Calculations on gaseous ClF3 (name: chlorine trifluoride) with G0W0@ωB97X-D3(BJ)//ωB97X-D3(BJ) yield an E_B of occupied level 1 (numbered from the HOMO, degenerate levels grouped) of 12.9 eV, an E_B of occupied level 2 (numbered from the HOMO, degenerate levels grouped) of 14.1 eV, an E_B of occupied level 3 (numbered from the HOMO, degenerate levels grouped) of 15.0 eV, an E_B of occupied level 4 (numbered from the HOMO, degenerate levels grouped) of 15.6 eV, an E_B of occupied level 5 (numbered from the HOMO, degenerate levels grouped) of 16.4 eV and an E_B of occupied level 6 (numbered from the HOMO, degenerate levels grouped) of 17.7 eV.
Calculations on gaseous SiH2(NMe2) (name: (dimethylamido)dihydridosilicon) with G0W0@ωB97X-D3(BJ)//ωB97X-D3(BJ) (remark: not checked against measurements) yield an E_B of occupied level 1 (numbered from the HOMO, degenerate levels grouped) of 7.3 eV, an E_B of occupied level 2 (numbered from the HOMO, degenerate levels grouped) of 9.2 eV, an E_B of occupied level 3 (numbered from the HOMO, degenerate levels grouped) of 10.1 eV, an E_B of occupied level 4 (numbered from the HOMO, degenerate levels grouped) of 12.0 eV, an E_B of occupied level 5 (numbered from the HOMO, degenerate levels grouped) of 12.4 eV and an E_B of occupied level 6 (numbered from the HOMO, degenerate levels grouped) of 12.7 eV.
Calculations on gaseous cyclopentanone with G0W0@ωB97X-D3(BJ)//ωB97X-D3(BJ) yield an E_B of occupied level 1 (numbered from the HOMO, degenerate levels grouped) of 9.6 eV, an E_B of occupied level 2 (numbered from the HOMO, degenerate levels grouped) of 12.3 eV, an E_B of occupied level 3 (numbered from the HOMO, degenerate levels grouped) of 12.4 eV, an E_B of occupied level 4 (numbered from the HOMO, degenerate levels grouped) of 12.6 eV, an E_B of occupied level 5 (numbered from the HOMO, degenerate levels grouped) of 12.9 eV and an E_B of occupied level 6 (numbered from the HOMO, degenerate levels grouped) of 13.9 eV.
Calculations on gaseous MoO2H(iPr-amd) (name: (N,N'-diisopropylacetamidinato)hydridodioxomolybdenum) with G0W0@ωB97X-D3(BJ)//ωB97X-D3(BJ) (remark: not checked against measurements) yield an E_B of occupied level 1 (numbered from the HOMO, degenerate levels grouped) of 8.7 eV, an E_B of occupied level 2 (numbered from the HOMO, degenerate levels grouped) of 10.0 eV, an E_B of occupied level 3 (numbered from the HOMO, degenerate levels grouped) of 10.4 eV, an E_B of occupied level 4 (numbered from the HOMO, degenerate levels grouped) of 11.0 eV, an E_B of occupied level 5 (numbered from the HOMO, degenerate levels grouped) of 11.6 eV and an E_B of occupied level 6 (numbered from the HOMO, degenerate levels grouped) of 11.9 eV.